Calculated properties

Task: estimate the PET-OMat-S (machine-learned potential) result for MgAs<sub>2</sub>TiS<sub>6</sub> (space group R3).
Answer: heat of formation -0.67 eV atom⁻¹